First-principles data

## Ge (germanium), Ta on a lattice site (TaGe), q = +1, Ta displaced from the lattice site on relaxation, similar to a vacancy–interstitial complex
r²SCAN results
Ta–Ge distance (10th nearest Ge among the neighbors of Ta and of its original site): 4.43 Å
Ta–Ge stretching force constant for the 10th nearest Ge among the neighbors of Ta and of its initial site: 0.3 eV/Å²